Computed values

monoclinic hafnium oxide (#14), strontium at the hafnium position (Sr_Hf), q = -2 | DFT (r2SCAN) (remark: such values missed their lab check) | O 1s XPS binding energy shift from the pristine host (initial-state approximation, one atom 3.6 Å away from the defect center): -0.41 eV | O 1s XPS binding energy shift from the pristine host (initial-state approximation, one atom 4.6 Å away from the defect center): -0.68 eV
amorphous 2:1:3 indium-gallium-zinc oxide, Zn atom (neighbours O at 1.87, 1.88 and 1.96 Å; nearest metal Ga at 2.96 Å; 2.08 Å from the defect) at an O vacancy (charge +1; the missing O was bonded to 2 In and 2 Zn; nearest metals In at 1.9 Å, Zn at 2.1 Å, In at 2.4 Å, Zn at 2.5 Å and Zn at 3.5 Å) | DFT (r2SCAN) (remark: not checked against measurements; a learned potential made the glass; the isotropic part lacks core polarization; this form is never the stable one in HSE06) | isotropic HFCC of ⁶⁷Zn: 26.6 MHz | principal value of A(⁶⁷Zn) with the smallest magnitude: 18.9 MHz | principal value of A(⁶⁷Zn) with the second-largest magnitude: 24.8 MHz | principal ⁶⁷Zn HFCC (largest in magnitude): 36.0 MHz